Simulation summary

r2SCAN+rVV10 run on Lu2SbSe in R-3m finished: magnetic moment = 0.00 μB/atom
DFT-r2SCAN run on Ti2MoC2N in P-3m1 finished: magnetic moment = 0.00 μB/atom
DFT-PBEsol run on molybdenum technetium germanide Mo2TcGe in P42/mmc finished: magnetic moment = 0.00 μB/atom
vdW-DF-cx run on SbOF in P21/c finished: magnetic moment = 0.00 μB/atom
vdW-DF3-opt2 run on Ti2Nb2C3Cl2 in P-3m1 finished: magnetic moment = 0.00 μB/atom
DFT-PBEsol run on LuNi2Cu2Be intermetallic in Cmmm finished: magnetic moment = 0.00 μB/atom
DFT-r2SCAN run on palladium gallium selenide Pd5GaSe in P4/mmm finished: magnetic moment = 0.00 μB/atom
DFT-r2SCAN run on sodium cobalt palladium oxide NaCoPdO4 in Imma finished: magnetic moment = 0.00 μB/atom
DFT-r2SCAN run on aluminum tungsten oxide AlWO4 in C2/m finished: magnetic moment = 0.00 μB/atom
DFT-r2SCAN run on ordered HfTa2Sb0.75As0.25 in Cm finished: magnetic moment = 0.00 μB/atom
DFT-r2SCAN run on Ba2C6N in P-3m1 finished: magnetic moment = 0.00 μB/atom
DFT-r2SCAN run on Na9Be3B10O21(BO3) in R3 finished: magnetic moment = 0.00 μB/atom
r2SCAN+rVV10 run on cadmium indium sulfide CdIn5S8 in F-43m finished: magnetic moment = 0.00 μB/atom
r2SCAN+rVV10 run on KAgIn2Se4 in R-3m finished: magnetic moment = 0.00 μB/atom
r2SCAN+rVV10 run on gallium selenide Ga2Se5 in P21212 finished: magnetic moment = 0.00 μB/atom
DFT-r2SCAN run on Cu4SnAs4P6 in R3m finished: magnetic moment = 0.00 μB/atom
DFT-r2SCAN run on Zr2Ge in I4/mcm finished: magnetic moment = 0.00 μB/atom
optB86b-vdW run on Pt(SO4)2 in P-3 finished: magnetic moment = 0.00 μB/atom
r2SCANh run on PbSeS in Ima2 finished: magnetic moment = 0.00 μB/atom
DFT-r2SCAN run on Sr5Ga6O14 in P21/c finished: magnetic moment = 0.00 μB/atom
DFT-r2SCAN run on CaHo2Mg2Al15 intermetallic in R-3m (remark: 4f moments left out) finished: magnetic moment = 0.00 μB/atom